Simulation summary

With r²SCAN, we obtain for O_i in a-InGaZnO4 (charge 0, as a peroxide ion, with O bonded to Ga at 1.96 Å, Zn at 2.07 Å, In at 2.38 Å, and O bonded to Ga at 2.05 Å, Ga at 2.12 Å, In at 2.38 Å) (remark: a learned potential made the glass) an O–O bond length of 1.476 Å, a highest harmonic wavenumber of the defect with the host atoms frozen of 867 cm-1 and a mean atoms-in-molecules (AIM) charge of that oxygen of -0.72 e.